First-principles data

1. amorphous InGaZnO4 of low density (5.53 g/cm³), O atom (neighbours Zn at 2.03 Å (which has 4 O), In at 2.07 Å (5 O), In at 2.12 Å (5 O), In at 2.42 Å (4 O); 4.47 Å from the defect) at an O vacancy holding one H (charge 0; as H on metal; the missing O was bonded to 1 In, 1 Ga and 1 Zn; nearest metals Ga at 1.7 Å, Zn at 2.2 Å, In at 2.6 Å, Zn at 3.1 Å and Zn at 3.5 Å): r²SCAN (remark: a learned potential made the glass; this form is never the stable one in HSE06) N_s↑ − N_s↓ in the atom's PAW sphere 0.010 electrons, on-site p spin magnetisation within the PAW radius 0.056 electrons